Crystal	Symmetry	Method	Result
Ga<sub>3</sub>OsY<sub>2</sub>	P6<sub>3</sub>/mmc	r²SCAN	calculated density 8.63 g/cm^3; decomposition energy (negative if stable) 10 meV per atom; E<sub>coh</sub> 4.80 eV atom⁻¹; electronic density of states at the Fermi level N(E<sub>F</sub>) 0.41 per eV per atom
ZnGaAlS4	I-4	r²SCAN	calculated density 3.29 g/cm^3; decomposition energy (negative if stable) 3 meV per atom; E<sub>coh</sub> 3.86 eV atom⁻¹
Bi<sub>2</sub>AsS	R-3m	r2SCAN+rVV10	calculated density 8.45 g/cm^3; decomposition energy (negative if stable) 130 meV per atom; E<sub>coh</sub> 2.89 eV atom⁻¹; electronic density of states at the Fermi level N(E<sub>F</sub>) 0.46 per eV per atom
Fe<sub>4</sub>Ba<sub>4</sub>O<sub>11</sub>	P1	r²SCAN	calculated density 6.01 g/cm^3; decomposition energy (negative if stable) 9 meV per atom; E<sub>coh</sub> 5.35 eV atom⁻¹
Ga<sub>16</sub>Co<sub>3</sub>Y<sub>4</sub>	P4/mmm	r²SCAN	calculated density 6.95 g/cm^3; decomposition energy (negative if stable) -10 meV per atom; E<sub>coh</sub> 3.82 eV atom⁻¹; electronic density of states at the Fermi level N(E<sub>F</sub>) 0.16 per eV per atom
SnHgAg<sub>2</sub>Te<sub>3</sub>S	Cm	r2SCAN+rVV10	calculated density 6.44 g/cm^3; decomposition energy (negative if stable) 46 meV per atom; E<sub>coh</sub> 2.81 eV atom⁻¹
Mn2P5O15	P2/c	r2SCAN+U	calculated density 3.06 g/cm^3; decomposition energy (negative if stable) 32 meV per atom; electronic density of states at the Fermi level N(E<sub>F</sub>) 0.13 per eV per atom
Al<sub>2</sub>Co<sub>3</sub>Fe	P4/mmm	r²SCAN	calculated density 6.95 g/cm^3; decomposition energy (negative if stable) 22 meV per atom; E<sub>coh</sub> 4.76 eV atom⁻¹; electronic density of states at the Fermi level N(E<sub>F</sub>) 0.22 per eV per atom
ScSb<sub>3</sub>Te<sub>6</sub>	P2<sub>1</sub>/m	r2SCAN+rVV10	calculated density 6.06 g/cm^3; decomposition energy (negative if stable) 71 meV per atom; E<sub>coh</sub> 3.15 eV atom⁻¹
BaKP	P-62m	r²SCAN	calculated density 3.49 g/cm^3; decomposition energy (negative if stable) 62 meV per atom; E<sub>coh</sub> 2.92 eV atom⁻¹
SrO<sub>3</sub>	Aea2	r²SCAN	calculated density 3.95 g/cm^3; decomposition energy (negative if stable) 71 meV per atom; E<sub>coh</sub> 4.09 eV atom⁻¹
Ir3Ge	I4/mcm	r²SCAN	calculated density 18.89 g/cm^3; decomposition energy (negative if stable) 71 meV per atom; E<sub>coh</sub> 6.41 eV atom⁻¹; electronic density of states at the Fermi level N(E<sub>F</sub>) 0.58 per eV per atom